r2SCAN+rVV10 gives Ca₂TeI₂ (#166) a volume of 36.9 Å³/atom. r2SCAN predicts that Hf₄NbN₄ (hafnium niobium nitride) (#87) has a volume of 12.6 Å³/atom. r2SCAN+rVV10 gives Ba4SnI4 (C2/m) a volume of 48.7 Å³/atom. r2SCAN+rVV10 gives PbH₃SBr₃ (#8) a volume of 22.9 Å³/atom.